Computed values

Task: estimate the HSE result for inverse Heusler Fe2CoSi (space group F-43m) (+1.5% biaxial strain in the (001) plane, other dimensions held) (remark: doubtful: the run may have ended in a false, metastable or unconverged electronic or spin state).
Answer: density of states within about 0.2 eV of the Fermi energy 0.501 states/eV per atom, spin polarisation of the electronic states near the Fermi level -51.42 %, maximum spin magnetic moment on a single atom 3.070 Bohr magnetons, strain energy -6.416 meV atom⁻¹ and average in-plane stress (tensile positive) 1.550 GPa